PET-OMAD-S+D3(BJ) (machine-learned potential) gives SO$_3$ (#14) (biaxial ε$_∥$ = +2%, (010) plane) an energy difference ΔE with respect to the unstrained lattice of 0.639 meV/atom and a mean in-plane stress σ$_∥$ (positive = tensile) of 0.338 GPa. r²SCAN gives GaAl$_3$N$_4$ (#8) (biaxial ε$_∥$ = -1.5%, (001) plane) an energy difference ΔE with respect to the unstrained lattice of 6.583 meV/atom and a mean in-plane stress σ$_∥$ (positive = tensile) of -6.500 GPa. Stillinger-Weber (force field) gives Zn$_5$SSe$_4$ (#160) (biaxial ε$_∥$ = +2.4%, (11$\bar{2}$0) plane) an energy difference ΔE with respect to the unstrained lattice of 9.398 meV/atom and a mean in-plane stress σ$_∥$ (positive = tensile) of 2.821 GPa. r²SCAN gives Al$_2$BP$_3$ (#119) (under +2.25% shear between [110] and [001]) an energy difference ΔE with respect to the unstrained lattice of 2.146 meV/atom and a shearing stress (τ) of 1.758 GPa. Stillinger-Weber (force field) predicts that CdHgZn$_2$S$_4$ (#111) (under +1.8% shear between [110] and [001]) has an energy difference ΔE with respect to the unstrained lattice of 0.589 meV/atom and a shearing stress (τ) of 0.496 GPa. GGA-PBEsol predicts that NaLuS$_2$ (#166) (biaxial ε$_∥$ = -3%, (0001) plane) has an energy difference ΔE with respect to the unstrained lattice of 16.12 meV/atom and a mean in-plane stress σ$_∥$ (positive = tensile) of -4.237 GPa. LDA predicts that NaLi$_2$AcP$_2$ (#164) (biaxial ε$_∥$ = -1.5%, (0001) plane) has an energy difference ΔE with respect to the unstrained lattice of 3.777 meV/atom and a mean in-plane stress σ$_∥$ (positive = tensile) of -2.069 GPa. r²SCAN+D4 gives rock-salt GaN (Fm-3m) (+4.5% biaxial strain in the (110) plane, other dimensions held) an energy difference ΔE with respect to the unstrained lattice of 66.23 meV/atom and a mean in-plane stress σ$_∥$ (positive = tensile) of 22.86 GPa. SevenNet-l3i5+D3(BJ) (machine-learned potential) predicts that In$_6$NP$_4$As (#146) (biaxial ε$_∥$ = +1%, (0001) plane) has an energy difference ΔE with respect to the unstrained lattice of 1.631 meV/atom and a mean in-plane stress σ$_∥$ (positive = tensile) of 1.094 GPa. r²SCAN gives K2NiF4-type Ca$_2$SiO$_4$ (#139) (under +4.5% shear between [001] and [100]) an energy difference ΔE with respect to the unstrained lattice of 7.423 meV/atom and a shearing stress (τ) of 4.984 GPa. GFN1-xTB (tight binding) predicts that SnSi2 (P3m1) (+3.6% biaxial strain in the (0001) plane) has an energy difference ΔE with respect to the unstrained lattice of 22.85 meV/atom and a mean in-plane stress σ$_∥$ (positive = tensile) of 3.767 GPa. r²SCAN+D3(BJ) predicts that Sn$_3$GeS$_2$Se$_6$ (#156) (biaxial ε$_∥$ = -0.8%, (0001) plane) has an energy difference ΔE with respect to the unstrained lattice of 1.463 meV/atom and a mean in-plane stress σ$_∥$ (positive = tensile) of -1.204 GPa. PET-OMAD-S (machine-learned potential) gives HfTiSn$_2$C$_4$ (#156) (biaxial ε$_∥$ = -3%, (11$\bar{2}$0) plane) an energy difference ΔE with respect to the unstrained lattice of 19.30 meV/atom and a mean in-plane stress σ$_∥$ (positive = tensile) of -6.429 GPa. rev-vdW-DF2 gives AlBN$_2$ (#8) (biaxial ε$_∥$ = -0.75%, (001) plane) an energy difference ΔE with respect to the unstrained lattice of 1.773 meV/atom and a mean in-plane stress σ$_∥$ (positive = tensile) of -4.030 GPa. rMS-RPBEl predicts that ZnHfN$_2$ (#156) (+1.5% uniaxial strain parallel to [0001]) has an energy difference ΔE with respect to the unstrained lattice of 2.690 meV/atom and a tension-positive uniaxial stress of 4.831 GPa. GGA-PBEsol gives RbNaS (#129) (+1% uniaxial strain parallel to [001]) an energy difference ΔE with respect to the unstrained lattice of 0.154 meV/atom and a tension-positive uniaxial stress of 0.243 GPa. optB88-vdW predicts that layered hexagonal MgMoN$_2$ (-4.5% biaxial (10$\bar{1}$0) strain at constant perpendicular cell length) has an energy difference ΔE with respect to the unstrained lattice of 88.22 meV/atom and a mean in-plane stress σ$_∥$ (positive = tensile) of -35.22 GPa. MEAM (force field) predicts that Mn$_5$Fe (#189) (under +2.25% shear between [11$\bar{2}$0] and [1$\bar{1}$00]) has an energy difference ΔE with respect to the unstrained lattice of 0.758 meV/atom and a shearing stress (τ) of 0.877 GPa. SOGGA predicts that wurtzite CdO (+1% uniaxial strain parallel to [1$\bar{1}$00]) has an energy difference ΔE with respect to the unstrained lattice of 0.200 meV/atom and a tension-positive uniaxial stress of 0.378 GPa. SevenNet-0+D3(BJ) (machine-learned potential) gives MgGeP$_2$O$_8$ (#12) (-1% uniaxial strain parallel to [001]) an energy difference ΔE with respect to the unstrained lattice of 0.376 meV/atom and a tension-positive uniaxial stress of -1.153 GPa. r²SCAN predicts that SnGe7C2 (I-4m2) (+2% biaxial strain in the (100) plane) has an energy difference ΔE with respect to the unstrained lattice of 7.989 meV/atom and a mean in-plane stress σ$_∥$ (positive = tensile) of 3.308 GPa. MACE-MPA-0 (machine-learned potential) gives Mg$_3$Zn$_3$S$_2$Se$_4$ (#8) (+1% uniaxial strain parallel to [010]) an energy difference ΔE with respect to the unstrained lattice of 0.427 meV/atom and a tension-positive uniaxial stress of 0.562 GPa. MACE-MPA-0 (machine-learned potential) gives PdNiF$_6$ (#148) (under +1.5% shear between [0001] and [11$\bar{2}$0]) an energy difference ΔE with respect to the unstrained lattice of 0.443 meV/atom and a shearing stress (τ) of 0.735 GPa. r²SCAN gives Cd$_5$Hg$_2$S$_6$Se (#44) (-2% uniaxial strain parallel to [100]) an energy difference ΔE with respect to the unstrained lattice of 1.525 meV/atom and a tension-positive uniaxial stress of -0.938 GPa. Stillinger-Weber (force field) predicts that Si (Ia-3) (-1.6% biaxial strain in the (001) plane) has an energy difference ΔE with respect to the unstrained lattice of 2.571 meV/atom and a mean in-plane stress σ$_∥$ (positive = tensile) of -1.421 GPa. GGA-PBEsol predicts that AlInSbBi (Pmm2) (-0.8% biaxial strain in the (010) plane) has an energy difference ΔE with respect to the unstrained lattice of 1.067 meV/atom and a mean in-plane stress σ$_∥$ (positive = tensile) of -0.659 GPa. PET-OMAD-S (machine-learned potential) gives Ba$_6$NaCd$_2$In$_3$ (#71) (+2% biaxial (010) strain at constant perpendicular cell length) an energy difference ΔE with respect to the unstrained lattice of 4.078 meV/atom and a mean in-plane stress σ$_∥$ (positive = tensile) of 0.827 GPa. r²SCAN predicts that monoclinic HfO$_2$ (#14) (+1% uniaxial strain parallel to [001]) has an energy difference ΔE with respect to the unstrained lattice of 0.665 meV/atom and a tension-positive uniaxial stress of 2.240 GPa. GGA-PBEsol predicts that MgZn$_2$SSe$_2$ (#119) (biaxial ε$_∥$ = +2%, (100) plane) has an energy difference ΔE with respect to the unstrained lattice of 6.061 meV/atom and a mean in-plane stress σ$_∥$ (positive = tensile) of 2.230 GPa. LDA gives 2H-WSe$_2$ (under +3% shear between [11$\bar{2}$0] and [0001]) an energy difference ΔE with respect to the unstrained lattice of 1.388 meV/atom and a shearing stress (τ) of 0.763 GPa. r²SCAN gives MgZn5Te6 (P3m1) (+0.8% biaxial strain in the (10-10) plane) an energy difference ΔE with respect to the unstrained lattice of 1.026 meV/atom and a mean in-plane stress σ$_∥$ (positive = tensile) of 0.694 GPa. MACE-MPA-0 (machine-learned potential) gives BaLaNO (#160) (biaxial ε$_∥$ = +1.5%, (10$\bar{1}$0) plane) an energy difference ΔE with respect to the unstrained lattice of 4.319 meV/atom and a mean in-plane stress σ$_∥$ (positive = tensile) of 2.207 GPa.